First-principles data

V2GaC MAX phase, under biaxial strain of +1.5% in the (0001) plane by r²SCAN (remark: without LO-TO splitting) => ω_max(Γ) 683 cm⁻¹